Calculated properties

non-polar orthorhombic (Pbcn) HfO2 with Fe on 12.5% of the cation sites and compensating vacancies on 3.12% of the O sites, stress-free, one quasi-random Hf28Fe4O62 cell; r2SCAN+rVV10; effective coordination number of Fe: 5.0; mean bond length of Fe: 1.974 Å; effective coordination number of Hf: 5.7; mean bond length of Hf: 2.075 Å; effective coordination number of O: 2.9; mean bond length of O: 2.064 Å